Simulation summary

calcium magnesium iodide CaMg2I6, freestanding sheet by PBEsol → E_vac − E_CBM 2.85 eV
HfSnO4 [P2/c], (001) surface, 7.9 Å film by PBE → valence band maximum below the vacuum level 5.94 eV
InGa2As3 [I-4m2] by PBE → unit cell dimension a 4.160 Å, unit-cell parameter c 17.77 Å, ρ_calc 5.175 g/cm3, nearest-neighbor distance averaged over all atoms 2.530 Å, mean In–neighbor distance (4 nearest neighbors) 2.645 Å
C54 titanium disilicide [Fddd], (010) slab, film 4.1 angstroms in thickness by PBE → WF 4.43 eV; vs measured: TiSi2 (Fddd): work function = 4 eV
scandium indium aluminum nitride Sc2InAlN4 [Pmm2], neutral nitrogen monovacancy (site 1 of 4), vs. pure elements, 32 atoms/cell by PBEsol → defect formation enthalpy ΔHf 2.64 eV
Mo-Ru-Co compound Mo2RuCo [P4/mmm], neutral antisite ruthenium on the cobalt sublattice, simulation box of 32 atoms by r2SCAN → N(E) within ~0.4 eV of EF 0.873 states/eV per atom
TiMoS4 [P-6m2], As substituting for S (next to 3 Mo), 1 in 16 by PET-OMat-S (machine-learned potential) (remark: doubtful: it includes the strain energy of another functional's geometry) → energy of substitution 1.56 eV
GeSiAs2O [Cc] by AM05 → CBM effective mass 0.34 m_0
CoCu3 [R-3m], (11-20) surface, 3.7 Å film by PBEsol → WF 4.54 eV
Mg2TiGeO6 [R3], neutral Ti-on-Mg antisite (site 2 of 2), 40-atom cell by BLYP → cell spin magnetic moment 2 Bohr magnetons, maximum local spin moment 0.819 Bohr magnetons
Heusler Ga2IrLi, (110) slab, film 10.6 angstroms in thickness by LDA → WF 4.42 eV
Zn4SSeTe2 [P3m1], neutral tellurium monovacancy (site 1 of 2), simulation box of 32 atoms by HSE06@PBE → theoretical width of the largest electronic gap close to EF 1.377 eV, theoretical HOMO-LUMO energy gap ΔEHL 1.377 eV
Ta3CN2 [Amm2] by PBEsol → formation energy -1.02 eV atom⁻¹
Sr2Br2ClI [P3m1] by HSE06@PBE → theoretical energy band gap 3.99 eV
BiSb3Se4Te2 [Pm], freestanding sheet, thickness 1 layer by PBE+D3(BJ) → E_vac − E_CBM 4.64 eV
tin germanide SnGe [R-3m], (0001) slab, film thickness: 21.5 Å, termination: H by PBEsol (remark: doubtful: it includes the strain energy of another functional's geometry) → surface energy referenced to the bulk and molecular H2 0.409 J m⁻²